First-principles data

TASK on r²SCAN geometries run on InP (F-43m) with Se on 1.56% of the P sites (3.1×10²⁰ cm⁻³), periodic array of neutral dopants, at the undoped r2SCAN+rVV10 lattice, no spin-orbit coupling (remark: the same calculation in HSE06 missed its lab check) finished: calculated energy gap change of the dopant-free host with an equal number of excess electrons in a homogeneous neutralizing background = -0.012 eV
DFT-r2SCAN run on SiGe (F-43m) with P on 0.926% of the Ge sites (2.2×10²⁰ cm⁻³), ordered alloy, periodic array of neutral dopants, at the undoped r2SCAN lattice, no spin-orbit coupling (remark: the same calculation in HSE06 missed its lab check) finished: calculated energy gap change of the dopant-free host with an equal number of excess electrons in a homogeneous neutralizing background = -0.002 eV, conductivity effective mass of the undoped host with an equal electron concentration in jellium = 0.315 m₀, unscreened plasma energy E_p of the undoped host with an equal conduction-electron density on a uniform positive background = 0.974 eV